{"compound": "a-In–Ga–Zn–O with cation ratio In:Ga:Zn = 2:3:1", "system": "Zn atom (bonded to 5 O; 3.64 Å from the defect) at interstitial H (charge +1; as a hydroxyl; nearest metals Zn at 2.3 Å, Ga at 2.6 Å, In at 2.6 Å, In at 2.7 Å and Ga at 2.9 Å)", "method": "r2SCAN", "remark": "such values missed their lab check; a learned potential made the glass; the sign means little, as η is near 1", "quadrupole coupling C_Q of ⁶⁷Zn [MHz]": -6.1, "field-gradient asymmetry η": 0.91}
{"compound": "the first intermediate in the aqueous cleavage of the Si-Si bond of SiHF-Si on an edge of a ten-atom cage cut from silicon and capped with H, as on a (100) face (a cluster model of silicon) by water (helped by H3PO4)", "system": "3 further explicit waters, etchant at 1 mol/L, associative path; at this point: adduct", "method": "B3LYP-D4/C-PCM", "Si-Si distance (bond to the leaving group) [Å]": 2.497, "Si-O distance (new bond) [Å]": 1.729, "angle between the new bond and the bond to the leaving group [degrees]": 92}
{"compound": "α-cristobalite SiO₂(101) slab with single (Q3) silanols at a coverage of 4.9 nm⁻²", "system": "O atom (in C9H17N2O3Zr; bonded to H and O; donating an H bond to O) of the adsorbed product of the step O-Zr(C5H5)(NMe2)2* + O3 → O-Zr(C5H5)(NMe2)(NMeCH2-OOOH)* (earlier: ZrCp(NMe2)3 binds at O-H and loses NMe2 as HNMe2), adsorption density 0.61 nm⁻²", "method": "r2SCAN ΔSCF on r2SCAN+rVV10 geometries", "remark": "its lab check passed, but had no case like this; the product may have lower forms", "initial-state part of the O 1s shift (relative to the substrate's own line) [eV]": 1.37}
{"compound": "rocksalt magnesium oxide", "system": "hydrogen–titanium defect pair (Hᵢ–Ti_Mg), q = 0, S = 1/2, approximate Cs symmetry", "method": "DD-PBE0 on HSE06 geometries", "net spin on all the H atoms [electrons]": 0.01, "net spin on all the Mg atoms [electrons]": 0.01, "net spin on all the O atoms [electrons]": 0.08, "net spin on all the Ti atoms [electrons]": 0.90}
{"compound": "dimolybdenum carbide", "space_group": "#60", "system": "N at a vacancy trap on the Mo sublattice, N coordination: 5 Mo, host C off-site", "method": "RPBE on rescaled r2SCAN geometries", "remark": "not checked against measurements; the lowest interstitial has a host atom off its site, which may take a high barrier to reach; in the undisturbed crystal it would dissolve less, bind to vacancies more strongly and perhaps move faster", "binding energy of interstitial N to the vacancy (positive if they attract, without zero-point energy) [eV]": 1.01, "binding energy of interstitial N to the vacancy (positive if they attract, with zero-point energy from r2SCAN) [eV]": 1.01}
{"compound": "MoOCl₄ on CO/Mo(110) at a precoverage of 10.7 CO/nm²", "system": "surface cell area 1.12 nm²", "method": "optB88-vdW//rev-vdW-DF2", "remark": "the same calculation in rev-vdW-DF2 missed its lab check on clean surfaces; a pose with a barely broken bond is lower; an adsorbed state may be short-lived; it may split as it lands", "adsorption energy (negative if bound) [eV]": -0.52}
{"compound": "a-In–Ga–Zn–O with cation ratio In:Ga:Zn = 1:3:2", "system": "H atom (neighbours Zn at 1.57 Å (which has 3 O), Ga at 1.94 Å (3 O); nearest O at 2.48 and 2.77 Å) at an O vacancy holding one H (charge -1; as H on metal; the missing O was bonded to 2 Ga and 1 Zn; nearest metals Ga at 1.5 Å, Ga at 1.6 Å, Zn at 2.0 Å, Ga at 3.5 Å and Zn at 3.5 Å)", "method": "LAK on r2SCAN geometries", "remark": "such values missed their lab check, which had only other elements; a learned potential made the glass; metals trap two of the electrons, and in HSE06 such forms are almost never as stable as charge +1", "quadrupole coupling C_Q of ²H [MHz]": 0.069, "field-gradient asymmetry η": 0.25}
{"compound": "a-In–Ga–Zn–O with cation ratio In:Ga:Zn = 1:1:2", "system": "metal with a share of the trapped electrons at an O vacancy holding one H (charge -1; with two electrons trapped on metals)", "method": "LAK on r2SCAN geometries", "remark": "such values missed their lab check, which had only other elements; a learned potential made the glass; some sites may ionize in a larger cell; some sites include a lasting rearrangement of the glass; most sites are probably less stable than at charge +1", "size of the quadrupole coupling C_Q of ¹¹⁵In (mean over 23 sites where that is In) [MHz]": 304, "size of the quadrupole coupling C_Q of ¹¹⁵In (lowest of 23 sites where that is In) [MHz]": 142, "size of the quadrupole coupling C_Q of ¹¹⁵In (highest of 23 sites where that is In) [MHz]": 472, "scatter (1σ) of the size of the quadrupole coupling C_Q of ¹¹⁵In (over 23 sites where that is In) [MHz]": 98, "size of the quadrupole coupling C_Q of ¹¹⁵In (mean over the 7 sites where it's bonded to 3 O) [MHz]": 372, "size of the quadrupole coupling C_Q of ¹¹⁵In (mean over the 12 sites where it's bonded to 4 O) [MHz]": 303}
{"compound": "reaction Co(tmeda)* → Co(CH3N(CH2)CH2CH2N(CH3)CH3)* + H* on Co/Si-terminated CoSi2(110)", "system": "tmeda: tetramethylethylenediamine", "method": "r2SCAN+rVV10//rev-vdW-DF2", "remark": "this method puts whole depositions too far uphill", "reaction energy (each species adsorbed separately) [eV]": -0.25}
{"compound": "dissociation of adsorbed AlH₃ into adsorbed AlH₂ and H on Pt(111)", "method": "harmonic transition-state theory on optB88-vdW//rev-vdW-DF2", "remark": "the same calculation in rev-vdW-DF2 missed its lab check on barriers; a bond is so stretched that an adsorbate may be little more than its pieces", "log10 of the backward rate constant in s⁻¹ (300 °C, per site at unit coverages)": 9.8}
{"compound": "ZnTe (F-43m) at a substitutional I doping level of 2.8×10²⁰ cm⁻³ (Te-site dopant fraction x = 1.56%)", "system": "periodic dopant array, charge state q = 0, cell fixed to the undoped r2SCAN+rVV10 lattice, no SOC", "method": "LAK on r2SCAN geometries", "remark": "the same calculation in HSE06 missed its lab check", "theoretical change in the band gap on doping (between the host-like band edges) [eV]": -0.021}
{"compound": "bixbyite In2O3", "space_group": "Ia-3", "system": "Sr on In's site, on the 8a site with 6 O neighbours at a mean 2.18 Å, in the growth that favours it most, with chemical potentials relative to the elements of -5.3 eV for Sr and -2.98 eV for In", "method": "r2SCAN with HSE06 band edges", "remark": "not checked against measurements", "formation energy with Fermi level at valence band top (charge +1) [eV]": 2.03}